{"formula": "CdThBr6", "sg": "C2/m", "xc": "HSE06+D3(BJ)", "lowest optical phonon frequency at Γ (imaginary shown as negative) [cm⁻¹]": 35.61}
{"formula": "LaZr5Al4", "sg": "#123", "xc": "WC", "calculated band gap [eV]": 0.00}
{"formula": "TaNb2Al9", "sg": "#69", "xc": "DFT (PBEsol)", "V/N [Å3/atom]": 15.6}
{"formula": "BeAg2SiS4", "sg": "#82", "xc": "DFT (PBEsol)", "calculated band gap [eV]": 2.15}
{"formula": "CuMgBi", "sg": "#12", "xc": "AM05", "mean density of states in a window of roughly ±0.2 eV centred on EF [states/eV per atom]": 0.333}
{"formula": "SrSe3", "sg": "#113", "xc": "DFT (PBEsol)", "remark": "doubtful", "relative permittivity εr (electronic contribution, averaged over directions)": 10.81, "mean long-wavelength refractive index": 3.288}
{"formula": "In4SnGe3Bi4", "sg": "#8", "xc": "DFT (PBEsol)", "V/N [Å3/atom]": 25.7}
{"formula": "YSc2GaN4", "sg": "Cmmm", "xc": "DFT (r2SCAN)", "unit-cell parameter a [Å]": 6.338, "unit-cell parameter b [Å]": 9.279, "lattice constant c [Å]": 3.205, "ρ [g cm⁻³]": 5.366, "average distance from each atom to its closest neighbor [Å]": 2.231, "smallest first-neighbour distance of gallium [Å]": 2.167}
{"formula": "GaAlSe3", "sg": "#9", "xc": "r2SCAN+D3(BJ)", "calculated band gap [eV]": 1.86}
{"formula": "Ge3C", "sg": "#156", "case": "under biaxial strain of -2.4% in the (10-10) plane", "xc": "DFT (PBEsol)", "calculated band gap [eV]": 0.00}
{"formula": "K2GeClBr3", "sg": "#71", "xc": "AM05", "V/N [Å3/atom]": 33.8}
{"formula": "Sr2Zn2GeSn", "sg": "#187", "xc": "DFT (PBEsol)", "mean density of states in a window of roughly ±0.2 eV centred on EF [states/eV per atom]": 0.291, "Voigt–Reuss–Hill shear modulus [GPa]": 32.05, "Young's modulus (Voigt–Reuss–Hill average) [GPa]": 77.96, "second-order elastic constant C11 [GPa]": 112.0, "second-order elastic constant C12 [GPa]": 27.84, "second-order elastic constant C13 [GPa]": 28.30}